HfO2 (space group Pca21), +1% uniaxial strain along [100], other dimensions held by MACE-MPA-0 (machine-learned potential) -> energy relative to the unstrained structure 1.209 meV per atom, uniaxial stress σ (positive in tension) 3.351 GPa
cuprite (red copper oxide) by PBE -> a 4.309 Å, ρ 5.941 g/cc, mean distance to the closest neighbouring atom 1.866 Å, shortest O–neighbor distance in the first coordination shell 1.866 Å, distance from oxygen to the furthest atom in its first coordination sphere 1.866 Å; vs expt.: a = 4.27 Å (cuprite), density 6 g/cm³ (293 to 298 K)
Li$_{5}$SbO$_{5}$ (space group C2/m) by r²SCAN -> m$_{h}$* (harmonic average over directions) 1.371 mₑ
WRe (space group Cmmm), +1% biaxial strain in the (100) plane by SevenNet-l3i5 (machine-learned potential) -> energy relative to the unstrained structure 1.960 meV per atom, average in-plane stress (σ$_{xx}$ + σ$_{yy}$)/2 (tensile > 0) 2.032 GPa
CePd2P2 (space group I4/mmm) by PET-OMat-S (machine-learned potential) (remark: without LO-TO splitting) -> highest-frequency Γ mode without LO–TO splitting 400 1/cm
gamma-calcium orthosilicate (space group Pnma), +1% biaxial strain in the (100) plane by rigid-ion Morse (force field) -> energy relative to the unstrained structure 1.391 meV per atom, average in-plane stress (σ$_{xx}$ + σ$_{yy}$)/2 (tensile > 0) 1.598 GPa
Y$_{2}$ZnZrO$_{6}$ (space group P2$_{1}$/c) by HSE06@PBE -> calculated E$_{g}$^dir 5.001 eV
Na$_{3}$As (trisodium arsenide) (space group Fm-3m), -1% uniaxial strain along [110] by optB88-vdW -> calculated E$_{g}$^dir 0.231 eV